First-principles data

Q: What does PET-MAD-S 1.6 (machine-learned potential) give for Y2ZnIn (Imm2, #44)?
A: The ΔE relative to P4/mmm is 85.59 meV/atom.

Task: estimate the rSCAN result for FeAu (R-3m, #166) (remark: doubtful: it includes the strain energy of another functional's geometry).
Answer: ΔE relative to P4/mmm 108.7 meV/atom

Q: What does WC give for CoNi (Pm-3m, #221) (remark: doubtful: it includes the strain energy of another functional's geometry)?
A: The ΔE relative to P4/mmm is 168.3 meV/atom.

Q: What does LDA give for CrCo (R-3m, #166) (remark: doubtful: it includes the strain energy of another functional's geometry)?
A: The ΔE relative to P4/mmm is 120.9 meV/atom.

Q: What does rev-vdW-DF2 give for Pd5Cu3 (P63/mcm) (remark: doubtful: it includes the strain energy of another functional's geometry)?
A: The ΔE relative to P4/mmm is 130.6 meV/atom.

Q: What does RPA@r²SCAN give for AgRu (Pm-3m, #221) (remark: doubtful: it includes the strain energy of another functional's geometry)?
A: The ΔE relative to P4/mmm is 210.8 meV/atom.

Task: estimate the HSE06 result for AuCu2Al (F-43m) (remark: doubtful: it includes the strain energy of another functional's geometry).
Answer: ΔE relative to P4/mmm -4.28 meV/atom

Q: What does RPA@r²SCAN give for Au2CdZn (P4/mmm) (started as Cmmm)?
A: The ΔE relative to P4/mmm is 35.80 meV/atom.

Q: What does optB88-vdW+U+SOC give for ErZrCo2 (Fm-3m, #225) (remark: doubtful: it includes the strain energy of another functional's geometry)?
A: The ΔE relative to P4/mmm is 43.63 meV/atom.

Q: What does RPA@r²SCAN give for Zr2HgAl (Cmmm, #65)?
A: The ΔE relative to P4/mmm is 24.52 meV/atom.

Q: What does MACE-MPA-0 (machine-learned potential) give for Ba2SnTiO6 (Fm-3m)?
A: The ΔE relative to P4/mmm is -7.96 meV/atom.

Task: estimate the LDA result for FePt (Pm-3m) (remark: not the ground state; doubtful: it includes the strain energy of another functional's geometry).
Answer: ΔE relative to P4/mmm 214.0 meV/atom